First-principles data

r²SCAN gives IrHfGe in P63mc, no. 186 a formation energy of -0.81 eV/atom.